{"formula": "amorphous SiO2 with 4.1 OH per nm²", "case": "band of the Si-O stretch of OH bonded to Si (mixed with the motion of the slab's own bonds; bend of OH bonded to Si; the higher in wavenumber of 2 such; one mode per cell) at the reacting site after the step O-H* + O-SiH3* → (O)2SiH2* + H2 (earlier: SiH3(NiPr2) binds at O-H and loses NiPr2 as HNiPr2), 1.5 nm² cell", "xc": "PBEsol", "remark": "not checked against measurements; one small patch, and a learned potential made the glass; the product may have lower forms", "infrared intensity I_⊥ (per cell, field perpendicular to the surface plane) [km/mol]": 1.2}
{"formula": "fluorite-type cobalt disilicide", "sg": "Fm-3m, no. 225", "case": "antimony incorporated on the cobalt sublattice (Sb_Co)", "xc": "RPBE", "remark": "not checked against measurements", "relaxation volume ΔV_rel [Å³]": 22.0, "formation energy sensitivity to equibiaxial tensile strain in the (001) plane, ∂E_form/∂ε [meV/%]": -176, "strain coefficient of the formation energy for uniaxial stress along [100], tension positive [meV/%]": -54}
{"formula": "a-Al2O3 (7.2 OH/nm²)", "case": "reaction O-H* + MoO2Cl2 → O-MoO2Cl* + HCl at a full inhibitor layer of butanoic acid (bound by nPrCOOH + OH* → C4H7O2* + H2O; 4.5 per nm²), 1.11 nm² surface unit cell", "xc": "optB88-vdW//r2SCAN+rVV10", "remark": "not checked against measurements; from a constrained structure, not a true saddle; one patch of a glass that a learned potential made; the constraint may raise the top; the slab has a lower form; the true top may be higher", "ΔE‡ relative to the separated reactants [eV]": 1.88, "activation barrier from the adsorbed state [eV]": 2.48}
{"formula": "gas-phase dissociative ionization e⁻ + InMeBr2 → InMeBr + Br⁺ + 2 e⁻", "xc": "ωB97M-V//ωB97X-D3(BJ)", "remark": "not checked against measurements", "thermodynamic threshold energy at 0 K [eV]": 15.09}
{"formula": "the gas-phase ligand exchange NbH3Cp2 + Al(CH3)3 → NbH2(CH3)Cp2 + AlH(CH3)2", "xc": "transition-state theory with Eckart tunneling on PBE0-D3(BJ)//ωB97X-D3(BJ)", "remark": "not checked against measurements", "log10 rate constant (cm3 molecule-1 s-1, 100 °C, high-P limit)": -30.6, "log10 rate constant (cm3 molecule-1 s-1, 200 °C, high-P limit)": -27.4, "log10 rate constant (cm3 molecule-1 s-1, 300 °C, high-P limit)": -25.3, "log10 rate constant (cm3 molecule-1 s-1, 400 °C, high-P limit)": -23.8}
{"formula": "Pt(MeCp)Me3 adsorbed on Si0.5Ge0.5(100)-(2×1), with one Cl on each dimer atom", "case": "coverage 0.82 per nm², intact", "xc": "RPBE-D3//r2SCAN+rVV10", "remark": "not checked against measurements; one random arrangement of the alloy", "adsorption energy, negative when adsorption is favourable [eV]": -0.49}
{"formula": "zinc-blende aluminum arsenide", "sg": "F-43m, no. 216", "case": "silicon incorporated on the aluminum sublattice (Si_Al), charge state +1, free-carrier scattering neglected, defect concentration 1 × 10²⁰ cm⁻³, T = 300 K, RTA", "xc": "r2SCAN + T-matrix and Boltzmann transport", "remark": "this method missed its lab check on dopants that give free carriers; the defect's scattering is probably a little low", "phonon frequency f_50 at 50% of the accumulated κ_ph [THz]": 2.2, "phonon mean free path at 50% cumulative thermal conductivity [nm]": 360}
{"formula": "gaseous GaFCl2", "case": "name: dichlorofluorogallium", "xc": "CCSD(T)//ωB97X-D3(BJ)", "remark": "not checked against measurements", "adiabatic ionization energy [eV]": 11.83, "vertical electron affinity EA_v [eV]": 0.50, "EA (adiabatic) [eV]": 1.83, "vertical detachment energy (VDE) of the anion [eV]": 3.21}
{"formula": "single hydrogen atom at an oxygen vacancy site in amorphous In-Ga-Zn oxide, cation ratio In:Ga:Zn = 3:2:1", "case": "mean across 4 sites, each next to 2 In and 2 Ga, Fermi level at the bottom of the conduction band, with respect to ½O2 and ½H2", "xc": "HSE06", "remark": "a learned potential made the glass; not checked against measurements; some of its traps are shallow in r2SCAN, and may ionise in a larger cell", "charged-state formation energy (q = -1) [eV]": 4.75}
{"formula": "gas-phase dissociative ionization e⁻ + ZrPhCl3 → ZrCl3 + Ph⁺ + 2 e⁻", "xc": "PBE0-D3(BJ)//ωB97X-D3(BJ)", "remark": "not checked against measurements", "thermodynamic threshold energy at 0 K [eV]": 11.61}
{"formula": "[MoF6]³⁻(aq)", "case": "octahedral, spin multiplicity 4", "xc": "B3LYP-D4/C-PCM with no outer waters", "Mo–F bond length [angstrom]": 2.083}
{"formula": "(21-30)-plane 180° domain wall of wz-CdS", "case": "IDB* inversion domain boundary, kinks every 2½ unit cells, wall step by motion of these kinks", "xc": "r2SCAN", "remark": "not checked against measurements", "domain wall energy density [mJ/m²]": 118.6, "areal energy barrier for rigid domain-wall motion by one step [mJ/m²]": 61.8, "ΔP between the adjacent domains [μC cm⁻²]": 104.7}